Computed values

trigonal TaNbVN3 (tantalum niobium vanadium nitride) (P3m1), ε_[0001] = -1.5%, uniaxial / revPBE / density of states within about 0.2 eV of the Fermi level: 0.138 states/eV per atom
ZrTa2IrSi4 (Pm) / r2SCAN / density of states within about 0.2 eV of the Fermi level: 0.451 states/eV per atom
cubic Laves phase SrPd2 (Fd-3m) / PBE / density of states within about 0.2 eV of the Fermi level: 0.464 states/eV per atom
rhombohedral Li2Mg4CoAu intermetallic (R-3m), ε_[0001] = +2.4%, uniaxial / r2SCAN / density of states within about 0.2 eV of the Fermi level: 0.503 states/eV per atom
TaNbC2 (P-6m2) / PBEsol / density of states within about 0.2 eV of the Fermi level: 0.422 states/eV per atom / mean Fermi velocity: 6.315 10⁵ m/s
tetragonal ZnIn2 intermetallic (I4/mcm), ε_[001] = +0.8%, uniaxial / AM05 / density of states within about 0.2 eV of the Fermi level: 0.356 states/eV per atom
rhombohedral Mn2Co4GaGe (manganese cobalt gallium germanide) (R-3m) / PBE / density of states within about 0.2 eV of the Fermi level: 0.402 states/eV per atom / spin polarisation near the Fermi level: 88.71 % / largest spin moment on one atom: 2.813 μB
PdNiGe2 (Pmn21), +2% uniaxial strain along [001], other dimensions held / LAK / density of states within about 0.2 eV of the Fermi level: 0.299 states/eV per atom
cubic TiAg intermetallic (Pm-3m), at the lattice parameters of LuAg / PBE / density of states within about 0.2 eV of the Fermi level: 1.242 states/eV per atom / mean Fermi velocity: 2.671 10⁵ m/s / spin polarisation near the Fermi level: 24.30 % / shear modulus (Hill average): 9.82 GPa / Young's modulus (Hill average): 25.50 GPa / elastic constant C11: 23.10 GPa
simple cubic Bi (Pm-3m) / r2SCAN+rVV10 / density of states within about 0.2 eV of the Fermi level: 0.507 states/eV per atom / mean Fermi velocity: 18.02 10⁵ m/s
hexagonal Ni2In intermetallic (P63/mmc), at the lattice parameters of Cu2In / PBEsol / density of states within about 0.2 eV of the Fermi level: 0.805 states/eV per atom / largest spin moment on one atom: 0.000 μB
tetragonal W2Si (tungsten silicide) (I4/mcm), at the lattice parameters of Ta2Si / PBEsol / density of states within about 0.2 eV of the Fermi level: 0.658 states/eV per atom
tetragonal NiCu2Zn intermetallic (P4/mmm), ε_[001] = -3%, uniaxial / PBE / density of states within about 0.2 eV of the Fermi level: 0.292 states/eV per atom / mean Fermi velocity: 6.360 10⁵ m/s / energy relative to the unstrained cell: 3.621 meV/atom / uniaxial stress, positive in tension: -3.031 GPa
Pb2HfNbO6 (P4/mmm), +0.75% biaxial strain in the (100) plane / PBEsol (remark: doubtful) / density of states within about 0.2 eV of the Fermi level: 0.338 states/eV per atom
tetragonal Hf3Ge2 (hafnium germanide) (P4/mbm), ε_[110] = +3.6%, uniaxial / PBEsol / density of states within about 0.2 eV of the Fermi level: 0.682 states/eV per atom / energy relative to the unstrained cell: 13.76 meV/atom / uniaxial stress, positive in tension: 6.293 GPa
GeSiCSn (Pmm2) / PBEsol / density of states within about 0.2 eV of the Fermi level: 0.287 states/eV per atom / mean Fermi velocity: 7.952 10⁵ m/s
MgCdSi (I-4m2) / PBEsol / density of states within about 0.2 eV of the Fermi level: 0.473 states/eV per atom / mean Fermi velocity: 7.176 10⁵ m/s
Bi2TeI2, sheet / revPBE / density of states within about 0.2 eV of the Fermi level: 0.553 states/eV per atom
MnCoPtNi (Pmmm), +4.5% biaxial strain in the (001) plane / PBE / density of states within about 0.2 eV of the Fermi level: 1.093 states/eV per atom / mean Fermi velocity: 2.951 10⁵ m/s / spin polarisation near the Fermi level: -38.09 % / largest spin moment on one atom: 3.344 μB / energy relative to the unstrained cell: 26.98 meV/atom / mean in-plane stress, positive in tension: 7.515 GPa
orthorhombic TiCoIrAl intermetallic (Pmmm), -1% (010) biaxial strain / PBE / density of states within about 0.2 eV of the Fermi level: 0.602 states/eV per atom / mean Fermi velocity: 3.396 10⁵ m/s / mean in-plane stress, positive in tension: -3.523 GPa
orthorhombic BCr, ε_[010] = +1%, uniaxial / r2SCAN / density of states within about 0.2 eV of the Fermi level: 0.609 states/eV per atom / mean Fermi velocity: 3.592 10⁵ m/s / energy relative to the unstrained cell: 1.485 meV/atom / uniaxial stress, positive in tension: 5.491 GPa
Ta2IrCo5 (Amm2) / PBE / density of states within about 0.2 eV of the Fermi level: 0.843 states/eV per atom
orthorhombic CN3Nb4 (Cmmm) / PBE / density of states within about 0.2 eV of the Fermi level: 0.413 states/eV per atom
orthorhombic Zn3Ga intermetallic (Immm) / PBE / density of states within about 0.2 eV of the Fermi level: 0.289 states/eV per atom / mean Fermi velocity: 12.98 10⁵ m/s